First-principles data

According to r2SCAN+rVV10, HfZrS6 in Pm has a root mean square displacement (RMSD) of Hf along the crystallographic a axis at 298 K of 0.084 Å, a Hf rms displacement from equilibrium along b, ⟨u_b²⟩^(1/2), at 298 K of 0.065 Å, an rms displacement of Hf along c at 298 K of 0.084 Å, a root mean square displacement (RMSD) of Zr along the crystallographic a axis at 298 K of 0.081 Å, a Zr rms displacement from equilibrium along b, ⟨u_b²⟩^(1/2), at 298 K of 0.065 Å and an rms displacement of Zr along c at 298 K of 0.085 Å.
According to DFT-r2SCAN, tetragonal TiSnO3 has an rms displacement of Ti along c at 298 K of 0.081 Å, an rms vibrational amplitude of titanium in a direction perpendicular to c at 298 K of 0.067 Å, an rms displacement of Sn along c at 298 K of 0.087 Å, an rms vibrational amplitude of tin in a direction perpendicular to c at 298 K of 0.111 Å, an rms displacement of O along c at 298 K of 0.099 Å and an rms vibrational amplitude of oxygen in a direction perpendicular to c at 298 K of 0.105 Å.
At the DFT-r2SCAN level, NaYMgWO6 in P21, No. 4 shows a root mean square displacement (RMSD) of Mg along the crystallographic a axis at 298 K of 0.071 Å, a Mg rms displacement from equilibrium along b, ⟨u_b²⟩^(1/2), at 298 K of 0.070 Å, an rms displacement of Mg along c at 298 K of 0.069 Å, a root mean square displacement (RMSD) of W along the crystallographic a axis at 298 K of 0.056 Å, a W rms displacement from equilibrium along b, ⟨u_b²⟩^(1/2), at 298 K of 0.056 Å and an rms displacement of W along c at 298 K of 0.056 Å.
According to DFT-r2SCAN, Ca2MgRuO6 in P21/c has a root mean square displacement (RMSD) of Ru along the crystallographic a axis at 298 K of 0.057 Å, a Ru rms displacement from equilibrium along b, ⟨u_b²⟩^(1/2), at 298 K of 0.057 Å, an rms displacement of Ru along c at 298 K of 0.055 Å, a root mean square displacement (RMSD) of O along the crystallographic a axis at 298 K of 0.082 Å, an O rms displacement from equilibrium along b, ⟨u_b²⟩^(1/2), at 298 K of 0.081 Å and an rms displacement of O along c at 298 K of 0.082 Å.
According to r2SCAN+U+rVV10, LiCrBr4 in P2/m, No. 10 has a root mean square displacement (RMSD) of Br along the crystallographic a axis at 298 K of 0.124 Å, a Br rms displacement from equilibrium along b, ⟨u_b²⟩^(1/2), at 298 K of 0.111 Å and an rms displacement of Br along c at 298 K of 0.119 Å.
At the DFT-r2SCAN level, YAg2InO4 in P-3m1, No. 164 shows an rms displacement of O along c at 298 K of 0.082 Å and an rms vibrational amplitude of oxygen in a direction perpendicular to c at 298 K of 0.090 Å.
According to DFT-r2SCAN, La3Si6N11 in P4bm, No. 100 has an rms displacement of La along c at 298 K of 0.080 Å, an rms vibrational amplitude of lanthanum in a direction perpendicular to c at 298 K of 0.058 Å, an rms displacement of Si along c at 298 K of 0.054 Å, an rms vibrational amplitude of silicon in a direction perpendicular to c at 298 K of 0.053 Å, an rms displacement of N along c at 298 K of 0.069 Å and an rms vibrational amplitude of nitrogen in a direction perpendicular to c at 298 K of 0.070 Å.
According to r2SCAN+rVV10, NbSe2Cl2 in P-1, No. 2 has a root mean square displacement (RMSD) of Nb along the crystallographic a axis at 298 K of 0.083 Å, a Nb rms displacement from equilibrium along b, ⟨u_b²⟩^(1/2), at 298 K of 0.076 Å, an rms displacement of Nb along c at 298 K of 0.099 Å, a root mean square displacement (RMSD) of Se along the crystallographic a axis at 298 K of 0.105 Å, a Se rms displacement from equilibrium along b, ⟨u_b²⟩^(1/2), at 298 K of 0.103 Å and an rms displacement of Se along c at 298 K of 0.119 Å.
At the r2SCAN+rVV10 level, Mg2GeSe4 in I-42m, No. 121 shows an rms displacement of Mg along c at 298 K of 0.149 Å, an rms vibrational amplitude of magnesium in a direction perpendicular to c at 298 K of 0.125 Å, an rms displacement of Ge along c at 298 K of 0.111 Å, an rms vibrational amplitude of germanium in a direction perpendicular to c at 298 K of 0.118 Å, an rms displacement of Se along c at 298 K of 0.139 Å and an rms vibrational amplitude of selenium in a direction perpendicular to c at 298 K of 0.122 Å.
At the DFT-r2SCAN level, Sr3Al3NbSi2O14 in P321 shows an rms displacement of Si along c at 298 K of 0.068 Å, an rms vibrational amplitude of silicon in a direction perpendicular to c at 298 K of 0.070 Å, an rms displacement of O along c at 298 K of 0.085 Å and an rms vibrational amplitude of oxygen in a direction perpendicular to c at 298 K of 0.094 Å.
At the DFT-r2SCAN level, HoBi2O4Br in P4/mmm shows an rms displacement of Br along c at 298 K of 0.129 Å and an rms vibrational amplitude of bromine in a direction perpendicular to c at 298 K of 0.116 Å.
According to DFT-r2SCAN, tetragonal palladous oxide has an rms displacement of Pd along c at 298 K of 0.061 Å, an rms vibrational amplitude of palladium in a direction perpendicular to c at 298 K of 0.070 Å, an rms displacement of O along c at 298 K of 0.069 Å and an rms vibrational amplitude of oxygen in a direction perpendicular to c at 298 K of 0.079 Å.
According to DFT-r2SCAN, D019 MoIr3 has an rms displacement of Mo along c at 298 K of 0.048 Å, an rms vibrational amplitude of molybdenum in a direction perpendicular to c at 298 K of 0.047 Å, an rms displacement of Ir along c at 298 K of 0.048 Å and an rms vibrational amplitude of iridium in a direction perpendicular to c at 298 K of 0.047 Å.
According to DFT-r2SCAN, MnSc2HfS6 in R3, No. 146 has an rms displacement of S along c at 298 K of 0.094 Å and an rms vibrational amplitude of sulfur in a direction perpendicular to c at 298 K of 0.090 Å.
At the DFT-r2SCAN level, chalcopyrite ZnGeAs2 in I-42d shows an rms displacement of Zn along c at 298 K of 0.106 Å, an rms vibrational amplitude of zinc in a direction perpendicular to c at 298 K of 0.105 Å, an rms displacement of Ge along c at 298 K of 0.085 Å, an rms vibrational amplitude of germanium in a direction perpendicular to c at 298 K of 0.088 Å, an rms displacement of As along c at 298 K of 0.088 Å and an rms vibrational amplitude of arsenic in a direction perpendicular to c at 298 K of 0.088 Å.
According to r2SCAN+U, BaV3O8 in P21/m has a root mean square displacement (RMSD) of Ba along the crystallographic a axis at 298 K of 0.117 Å, a Ba rms displacement from equilibrium along b, ⟨u_b²⟩^(1/2), at 298 K of 0.121 Å, an rms displacement of Ba along c at 298 K of 0.116 Å, a root mean square displacement (RMSD) of V along the crystallographic a axis at 298 K of 0.073 Å, a V rms displacement from equilibrium along b, ⟨u_b²⟩^(1/2), at 298 K of 0.074 Å and an rms displacement of V along c at 298 K of 0.087 Å.
At the r2SCAN+rVV10 level, KAuSe2 in P4/mbm, No. 127 shows an rms displacement of K along c at 298 K of 0.138 Å, an rms vibrational amplitude of potassium in a direction perpendicular to c at 298 K of 0.156 Å, an rms displacement of Au along c at 298 K of 0.093 Å, an rms vibrational amplitude of gold in a direction perpendicular to c at 298 K of 0.121 Å, an rms displacement of Se along c at 298 K of 0.106 Å and an rms vibrational amplitude of selenium in a direction perpendicular to c at 298 K of 0.127 Å.
According to r2SCAN+rVV10, C13H14Cl2CoN2 in Imm2, No. 44 has a root mean square displacement (RMSD) of Co along the crystallographic a axis at 298 K of 0.166 Å, a Co rms displacement from equilibrium along b, ⟨u_b²⟩^(1/2), at 298 K of 0.130 Å, an rms displacement of Co along c at 298 K of 0.152 Å, a root mean square displacement (RMSD) of C along the crystallographic a axis at 298 K of 0.155 Å, a C rms displacement from equilibrium along b, ⟨u_b²⟩^(1/2), at 298 K of 0.133 Å and an rms displacement of C along c at 298 K of 0.160 Å.
At the DFT-r2SCAN level, Zr2FeNiSb2 in R3m, No. 160 shows an rms displacement of Sb along c at 298 K of 0.063 Å and an rms vibrational amplitude of antimony in a direction perpendicular to c at 298 K of 0.063 Å.
At the DFT-r2SCAN level, ZrCoSi in Pnma, No. 62 shows a root mean square displacement (RMSD) of Si along the crystallographic a axis at 298 K of 0.065 Å, a Si rms displacement from equilibrium along b, ⟨u_b²⟩^(1/2), at 298 K of 0.061 Å and an rms displacement of Si along c at 298 K of 0.073 Å.
At the DFT-r2SCAN level, Li5TaO5 in C2/c, No. 15 shows a root mean square displacement (RMSD) of O along the crystallographic a axis at 298 K of 0.089 Å, an O rms displacement from equilibrium along b, ⟨u_b²⟩^(1/2), at 298 K of 0.101 Å and an rms displacement of O along c at 298 K of 0.087 Å.
At the r2SCAN+rVV10 level, MgCd2ZnSe4 in I-4 shows an rms displacement of Se along c at 298 K of 0.115 Å and an rms vibrational amplitude of selenium in a direction perpendicular to c at 298 K of 0.115 Å.
At the DFT-r2SCAN level, HoBi2O4I in P4/mmm, No. 123 shows an rms displacement of I along c at 298 K of 0.131 Å and an rms vibrational amplitude of iodine in a direction perpendicular to c at 298 K of 0.106 Å.
According to r2SCAN+rVV10, Ba3Sb2O in Pbam, No. 55 has a root mean square displacement (RMSD) of Ba along the crystallographic a axis at 298 K of 0.114 Å, a Ba rms displacement from equilibrium along b, ⟨u_b²⟩^(1/2), at 298 K of 0.118 Å, an rms displacement of Ba along c at 298 K of 0.105 Å, a root mean square displacement (RMSD) of Sb along the crystallographic a axis at 298 K of 0.113 Å, a Sb rms displacement from equilibrium along b, ⟨u_b²⟩^(1/2), at 298 K of 0.111 Å and an rms displacement of Sb along c at 298 K of 0.118 Å.